Formula  Space group  Case  Theory  Remark  Result
Ni4AgCu4Sn3  Cm  Sn-site Ga (Ga_Sn) (next to 2 Ag, 6 Cu and 4 Ni), 1 of 9 replaced  DFT (PBEsol)  -  energy of substitution -0.4 eV
WNi2 (110) surface  Immm  4.2 Å thick film  WC  -  calculated E_gap 0.0 eV
Nb5Ge (010) surface  Cmmm  6.8 Å thick film  DFT (PBEsol)  -  N(E) within ~0.2 eV of E_F 1.087 states/eV per atom
CaAuCu4  F-43m  neutral Cu vacancy, 24-atom cell, from the pure elements  DFT (PBEsol)  -  defect formation enthalpy ΔH_f 0.8 eV
Bi2S3  P-1  Si substituting for Bi (site 2 of 3), 1 in 12  r2SCAN meta-GGA  doubtful: the result may have an error that comes from the set-up or the analysis  average bond length at the dopant site (6 nearest neighbors) 2.638 Å
Ag6Al (0001) surface  R-3  9.3 Å thick film  EAM (force field)  -  E_surf 0.9 J m⁻²
RuSnPb  Ima2  -  SevenNet-l3i5 (machine-learned potential)  -  volume 22 Å³ per atom
Ca3Y3P3Te2S  Cm  -  HSE06 hybrid DFT  -  modulus of rigidity (Hill average) 41.53 GPa; Hill-averaged Young's modulus 101.3 GPa; ΔH_mix relative to CaYPTe (R3m) and CaYPS (R3m) 23.42 meV atom⁻¹; ν (Hill average) 0.220; polycrystalline longitudinal elastic wave velocity v_l 5.322 km s⁻¹; polycrystalline shear wave velocity 3.190 km s⁻¹
ordered AgTe0.5S1.5  Cc  -  HSE06 hybrid DFT  -  calculated E_gap 2.5 eV
Au6AgSn5  Pm  -  r2SCAN meta-GGA  -  N(E) within ~0.4 eV of E_F 0.346 states/eV per atom
Ti3Si2  P4/mbm  -  PET-OMAD-S (machine-learned potential)  -  formation energy -0.8 eV per atom
TaMo3Rh2Co2  Fmm2  -  r2SCAN meta-GGA  -  N(E) within ~0.4 eV of E_F 0.750 states/eV per atom; modulus of rigidity (Hill average) 105.4 GPa; Hill-averaged Young's modulus 280.0 GPa; highest zone-center phonon frequency of the computed cell 260.3 cm-1; ΔH_mix relative to Mo2RhCo (Pmmm) and Ta2RhCo (Pmmm) -8.238 meV atom⁻¹; ν (Hill average) 0.328
Y4C5  Pbam  -  r2SCAN+SOC  -  N(E) within ~0.4 eV of E_F 0.347 states/eV per atom
MgH2OCl2 (100) surface  Pnma  4.4 Å thick film  DFT (PBEsol)  -  electron affinity χ 2.4 eV
Ca2Pd6Ge3  P-62m  -  r2SCAN meta-GGA  -  N(E) within ~0.4 eV of E_F 0.454 states/eV per atom
Pt7PdGe2Si6  Pm  neutral missing Pt atom (v_Pt) (site 3 of 7), supercell size: 32 atoms  DFT (PBEsol)  -  N(E) within ~0.4 eV of E_F 0.249 states/eV per atom
Ta6W5Ru  Immm  neutral interstitial H (H_i), supercell size: 24 atoms  SOGGA  -  N(E) within ~0.4 eV of E_F 0.501 states/eV per atom
ordered Ta0.75Nb0.25P  Imm2  neutral missing P atom (v_P) (next to 1 Nb and 5 Ta), 32-atom cell, chemical potentials of the pure elements  r2SCAN meta-GGA  -  defect formation enthalpy ΔH_f 4.4 eV
HfTaPd6  P63/mmc  neutral Ta vacancy, 48-atom cell  r2SCAN+D3(BJ)-ATM  -  N(E) within ~0.4 eV of E_F 0.232 states/eV per atom
YFeSi (100) surface  P4/nmm  8.0 Å thick film  DFT (PBEsol)  -  net magnetic moment μ 0.2 μB per atom
BiSb3O2S4  Cm  -  WC  -  volume 21 Å³ per atom
SrGa4O7  C2/c  Ga-site Ti (Ti_Ga) (site 1 of 2), 1 of 8 replaced  PBEsol+U  -  M_tot per cell 1 μ_B; highest spin moment of any atom 0.897 μ_B
Co2Cu2Al (10-11) surface  R-3m  6.6 Å thick film  DFT (PBEsol)  -  average nearest-neighbor distance 2.395 Å; z_max − z_min of the slab's atomic positions 5.485 Å; shortest interatomic distance d_min 2.324 Å
SrMgGe  Pnma  (100) surface, 7.8 Å film  HISS  -  electron affinity χ 3.3 eV